formula & space group & system & theory & remark & result \\
\hline
TaIr & I41/amd & (001) surface, 10.4 Å film & r2SCAN & - & mean nearest-neighbour (NN) spacing 2.734 Å; height difference between the highest and lowest nuclei in the film 8.650 Å; min. internuclear distance 2.692 Å \\
CuGaCr4S8 & F-43m & - & PBEsol+DMFT & not the ground state & largest lasting magnetic moment of any d shell in the paramagnetic regime 3.095 Bohr magnetons; max. d-shell μ$_{inst}$ 3.307 Bohr magnetons \\
Pt2Au & I4/mmm & (100) surface, 5.6 Å film & PBEsol & - & surface energy 1.96 J/m² \\
orthorhombic dimolybdenum nitride (100) surface & #59 & film 5.7 angstroms in thickness & PBEsol & - & electronic DOS in a window of about ±0.2 eV centered on the Fermi energy 0.585 states/eV per atom \\
monoclinic AsSe$_2$ & #12 & ultrathin sheet, 2 ML & vdW-DF2 & - & orientationally averaged effective hole mass (harmonic average) 0.266 m0 \\
LiNbO2 & P63/mmc & Mn substituting for Li, 5.56% Mn & r2SCAN & - & computed maximum gap around the Fermi energy 1.751 eV; computed HOMO-LUMO energy gap ΔE$_{HL}$ 0.000 eV \\
monoclinic MoAl$_4$ & #8 & - & WC & - & electronic DOS in a window of about ±0.4 eV centered on the Fermi energy 0.368 states/eV per atom \\
trigonal Y$_2$ScN$_3$ & #164 & - & HSE06 & - & computed minimum vertical band gap 1.627 eV; orientationally averaged effective hole mass (harmonic average) 0.393 m0 \\
orthorhombic HfNAt & #59 & - & rVV10 & - & electron band mass 0.41 m0 \\
tetragonal Ir$_8$Co (110) surface & #139 & film 11.4 angstroms in thickness & r2SCAN & - & computed bandgap energy 0.00 eV \\
CeCo₂B₂C & I4/mmm, tetragonal & - & PBEsol & - & volume per atom 10.7 Å³/atom \\
CaCuO2 & P4/mmm & V substituting for Cu, 1 in 8 & PBEsol & - & electronic DOS in a window of about ±0.4 eV centered on the Fermi energy 0.222 states/eV per atom; near-E$_F$ spin polarization -2.43 %; total spin moment per cell 0.532 Bohr magnetons; largest atomic spin magnetic moment 0.194 Bohr magnetons \\
orthorhombic VAl$_4$O$_7$ & #63 & niobium incorporated on the vanadium sublattice ($\mathrm{Nb_{V}}$), sublattice concentration 1/4 & HSE06 & - & computed maximum gap around the Fermi energy 1.123 eV; computed HOMO-LUMO energy gap ΔE$_{HL}$ 1.123 eV; total spin moment per cell 12 Bohr magnetons; largest atomic spin magnetic moment 2.435 Bohr magnetons \\
rhombohedral MgZn$_7$O$_8$ & #160 & - & r2SCAN+rVV10 & - & computed maximum gap around the Fermi energy 1.244 eV; computed HOMO-LUMO energy gap ΔE$_{HL}$ 1.244 eV \\
tetragonal Pb$_4$SnS$_5$ (100) surface & #87 & film 18.6 angstroms in thickness & r2SCAN+rVV10 & doubtful: the cells may differ in a second way, such as a distortion that only some of them made, so their differences needn't come from the stated change & surface energy 0.42 J/m² \\
orthorhombic Ru$_2$Co$_3$NiAl$_6$ & #47 & neutral carbon interstitial defect ($\mathrm{C_{i}}$), 24-atom host supercell, chemical potentials taken from the elemental phases & HSE06 & doubtful: it includes the strain energy of another functional's geometry & E$_{form}$ 2.00 eV \\
tetragonal Mg$_2$Y$_3$Sc (101) surface & #123 & film 10.4 angstroms in thickness & PBEsol & - & work function Φ 3.27 eV \\
monoclinic In$_7$AlP$_4$As$_4$ & #8 & antimony incorporated on the phosphorus sublattice (SbP) (site 2 of 4), sublattice concentration 1/12 & PBEsol & - & substitution energy E$_{sub}$ 0.51 eV \\
InAlSb2 & R3m & (11-20) surface, 6.7 Å film & r2SCAN & - & valence band maximum below the vacuum level 5.00 eV \\
Nb3WVC5 & R3m & neutral Nb vacancy (site 2 of 3), 40-atom cell & r2SCAN & - & electronic DOS in a window of about ±0.4 eV centered on the Fermi energy 0.389 states/eV per atom \\
monoclinic Mg$_6$Pd$_5$Sn & #12 & neutral palladium vacancy (VPd) (site 3 of 3), cell size N$_{atoms}$ = 24 & HSE06 & - & electronic DOS in a window of about ±0.4 eV centered on the Fermi energy 0.293 states/eV per atom \\
rhombohedral YFeGe$_2$ & #166 & - & MACE-MPA-0 (machine-learned potential) & not the ground state & elastic stiffness constant C$_{44}$ 62.58 GPa; Voigt-Reuss-Hill Poisson ratio ν$_{VRH}$ 0.300; polycrystalline longitudinal elastic wave velocity v$_l$ 4.845 km s⁻¹; transverse sound velocity v$_t$ of the polycrystalline aggregate 2.588 km s⁻¹; Debye temperature (elastic) 329.2 K \\
tetragonal PbB$_2$Se$_4$ (100) surface & #97 & film 14.8 angstroms in thickness & HSE06 & - & computed minimum vertical band gap 2.480 eV \\
tetragonal KLaTi$_2$O$_6$ & #123 & neutral titanium vacancy (VTi), 40-atom host supercell, chemical potentials taken from the elemental phases & vdW-DF-cx & doubtful: it includes the strain energy of another functional's geometry & E$_{form}$ 14.98 eV \\